Calculated properties

Crystal  Case  Functional  Remark  Result
vacant oxygen site near the boundary between the Al2O3 overlayer and arsenic-terminated In0.5Ga0.5As(001)  3.6 Å into the amorphous Al2O3 from interface 2, the lower As-terminated (001) face of In0.5Ga0.5As against Al2O3, at a site bonded to 3 Al  TASK  one site in one model; one charge is only metastable; the glass itself may hold the carrier; includes a wider rearrangement of the stack; a lower structure may be missing; the same calculation in HSE06 missed its lab check  Et − Ev (+2/+1), In0.5Ga0.5As 1.63 eV
P vacancy near the pseudomorphic In0.5Ga0.5As/InP(001) interface  located in InP, interface 1 at a distance of 2.3 Å  HSE06  one site in one model; a metastable level; this method missed its lab check  Et − Ev (0/-1), In0.5Ga0.5As 0.51 eV